ScAl2N3 (space group Cm), Mg substituting for Sc (site 2 of 2), 1 in 6 by GGA-PBEsol → a-axis length 11.65 Å, lattice parameter b 3.224 Å, unit-cell parameter c 7.604 Å, average distance from the dopant site to its 4 nearest neighbors 2.036 Å, relative variation of the volume per atom -0.430 %
ScHf$_{5}$C$_{6}$ (space group No. 12) by r²SCAN → a-axis length 5.688 Å, lattice parameter b 9.846 Å, unit-cell parameter c 5.687 Å
Ba2Sr2Cu (space group P4/mmm), Au substituting for Cu, 25% Au by r²SCAN → a-axis length 6.282 Å, unit-cell parameter c 6.413 Å, average distance from the dopant site to its 6 nearest neighbors 3.175 Å, relative variation of the volume per atom 0.434 %
Ge (space group P-3m1), Be substituting for Ge, 1 in 36 by r²SCAN → a-axis length 3.969 Å, unit-cell parameter c 6.582 Å, average distance from the dopant site to its 4 nearest neighbors 2.256 Å
In$_{4}$PAs$_{2}$Sb (space group No. 1) by r²SCAN → a-axis length 4.358 Å, lattice parameter b 7.557 Å, unit-cell parameter c 7.568 Å
NbV$_{4}$Fe$_{5}$ (space group No. 123) by GGA-PBEsol → a-axis length 2.803 Å, unit-cell parameter c 15.06 Å, density ρ 8.083 g cm⁻³, mean NN distance 2.437 Å, separation of the closest pair of atoms 2.342 Å
Zr$_{4}$Co$_{7}$Ge$_{6}$ (space group No. 229), Ni atom occupying a Co lattice site (6-fold site), 1 in every 14 substituted by r²SCAN → a-axis length 7.837 Å, average distance from the dopant site to its 6 nearest neighbors 2.526 Å, relative variation of the volume per atom 0.446 %
Ba$_{2}$Ti$_{2}$Fe$_{2}$As$_{4}$O (space group No. 69) by r²SCAN → a-axis length 5.664 Å, lattice parameter b 5.667 Å, unit-cell parameter c 27.08 Å
Mg$_{2}$LaNbN$_{4}$ (space group No. 31), S atom occupying a N lattice site (site 3 of 3), 1 in every 16 substituted by HSE → a-axis length 7.337 Å, lattice parameter b 6.049 Å, unit-cell parameter c 5.554 Å, average distance from the dopant site to its 3 nearest neighbors 2.403 Å, relative variation of the volume per atom 3.134 %
Na2SiN2 (space group C2/m) by GGA-PBEsol → a-axis length 5.030 Å, lattice parameter b 5.010 Å, unit-cell parameter c 6.527 Å, density ρ 2.204 g cm⁻³, mean NN distance 1.940 Å, mean separation ⟨d⟩ between silicon and its 2 closest neighbors 1.612 Å
WMoS$_{3}$Se (space group No. 8) by r²SCAN+D3(BJ) → a-axis length 12.69 Å, lattice parameter b 3.202 Å, unit-cell parameter c 5.545 Å, density ρ 6.776 g cm⁻³, mean NN distance 2.421 Å, conventional unit cell angle β 98.21 °
gamma-manganese tetraphosphide, Sn atom occupying a P lattice site (site 8 of 8), 1 in every 32 substituted by r²SCAN (remark: doubtful) → a-axis length 5.137 Å, lattice parameter b 10.57 Å, unit-cell parameter c 10.99 Å, average distance from the dopant site to its 4 nearest neighbors 2.436 Å, relative variation of the volume per atom 2.621 %
CaYNi$_{2}$As$_{2}$ (space group No. 164) by r²SCAN → a-axis length 4.008 Å, unit-cell parameter c 8.069 Å
AuMn<sub>2</sub>CrN (space group P2, #3), Ag<sub>Au</sub> defect, 1 in 6 by GGA-PBEsol → a-axis length 3.890 Å, lattice parameter b 3.855 Å, unit-cell parameter c 3.909 Å, average distance from the dopant site to its 12 nearest neighbors 2.755 Å, relative variation of the volume per atom 0.006 %
Ag$_{2}$B$_{2}$S$_{3}$Se (space group No. 5), As atom occupying a S lattice site (site 2 of 2), 1 in every 12 substituted by r²SCAN → a-axis length 10.15 Å, lattice parameter b 5.476 Å, unit-cell parameter c 5.693 Å, average distance from the dopant site to its 2 nearest neighbors 2.081 Å, relative variation of the volume per atom 1.036 %
LuScHfO$_{5}$ (space group No. 36), Zr atom occupying a Hf lattice site, 1 in every 4 substituted by HSE → a-axis length 3.972 Å, lattice parameter b 10.56 Å, unit-cell parameter c 10.80 Å, average distance from the dopant site to its 6 nearest neighbors 2.108 Å, relative variation of the volume per atom 0.125 %
Sc$_{12}$TiIn$_{3}$ (space group No. 123), Al atom occupying an In lattice site (site 1 of 2), 1 in every 6 substituted by r²SCAN → a-axis length 4.485 Å, unit-cell parameter c 18.18 Å, average distance from the dopant site to its 12 nearest neighbors 3.143 Å, relative variation of the volume per atom -0.840 %
KScTi$_{2}$O$_{6}$ (space group No. 15), Sn atom occupying a Sc lattice site, 1 in every 4 substituted by r²SCAN → a-axis length 9.251 Å, lattice parameter b 11.54 Å, unit-cell parameter c 6.432 Å, average distance from the dopant site to its 4 nearest neighbors 2.072 Å, relative variation of the volume per atom -0.294 %
Y5Hf3As8 (space group R-3m), P substituting for As (next to 3 Hf and 3 Y), 1 in 16 by r²SCAN → a-axis length 7.950 Å, unit-cell parameter c 19.58 Å, average distance from the dopant site to its 6 nearest neighbors 2.762 Å, relative variation of the volume per atom -0.511 %
SnSiGe$_{2}$ (space group No. 25) by r²SCAN → a-axis length 4.124 Å, lattice parameter b 8.261 Å, unit-cell parameter c 11.67 Å
BiSb$_{2}$GaSe$_{6}$, nanosheet by GGA-PBEsol → a-axis length 4.005 Å, lattice parameter b 6.790 Å, out-of-plane distance between the outermost atoms 7.174 Å
CdSnPAs (space group No. 1) by r²SCAN → a-axis length 6.035 Å, lattice parameter b 6.043 Å, unit-cell parameter c 7.261 Å
ScPt$_{6}$In (space group No. 123), Al atom occupying an In lattice site, 1 in every 4 substituted by r²SCAN → a-axis length 3.990 Å, unit-cell parameter c 7.953 Å, average distance from the dopant site to its 12 nearest neighbors 2.780 Å, relative variation of the volume per atom -1.148 %
Cu$_{2}$HfS$_{2}$Se (space group No. 12) by HSE → a-axis length 18.78 Å, lattice parameter b 3.799 Å, unit-cell parameter c 6.873 Å, density ρ 6.120 g cm⁻³, mean NN distance 2.340 Å, conventional unit cell angle β 96.93 °
Hf$_{2}$ZrS$_{2}$Se$_{4}$, nanosheet by r²SCAN → a-axis length 3.746 Å, lattice parameter b 19.45 Å, out-of-plane distance between the outermost atoms 3.174 Å
La$_{5}$Sn$_{3}$O (space group No. 193), Mn atom occupying a Sn lattice site, 1 in every 12 substituted by GGA-PBEsol → a-axis length 9.335 Å, unit-cell parameter c 6.535 Å, average distance from the dopant site to its 13 nearest neighbors 3.489 Å, relative variation of the volume per atom -1.774 %
ScRhCuAl (space group F-43m), Mn substituting for Rh, 1 in 8 by r²SCAN → a-axis length 6.210 Å, average distance from the dopant site to its 8 nearest neighbors 2.733 Å, relative variation of the volume per atom 0.707 %
In2S (space group R-3m), Tl substituting for In (3-fold site), 1 in 16 by r²SCAN → a-axis length 3.971 Å, unit-cell parameter c 33.93 Å, average distance from the dopant site to its 3 nearest neighbors 2.969 Å, relative variation of the volume per atom 2.007 %
CaMgPO$_{4}$F (space group No. 15) by r²SCAN → a-axis length 6.516 Å, lattice parameter b 8.733 Å, unit-cell parameter c 6.917 Å
RhCo$_{8}$S$_{8}$ (space group No. 139), Zn atom occupying a Co lattice site, 1 in every 16 substituted by r²SCAN → a-axis length 6.976 Å, unit-cell parameter c 9.865 Å, average distance from the dopant site to its 4 nearest neighbors 2.321 Å, relative variation of the volume per atom 1.699 %
Co3Pt3Ni2 (space group Immm) by GGA-PBEsol → a-axis length 3.628 Å, lattice parameter b 3.705 Å, unit-cell parameter c 14.70 Å, density ρ 14.79 g cm⁻³, mean NN distance 2.547 Å, separation of the closest pair of atoms 2.524 Å
Th3P4-type trihafnium tetranitride, Pd atom occupying a Hf lattice site, 4.17% Pd substitution by GGA-PBEsol → a-axis length 6.660 Å, average distance from the dopant site to its 8 nearest neighbors 2.356 Å, relative variation of the volume per atom 0.374 %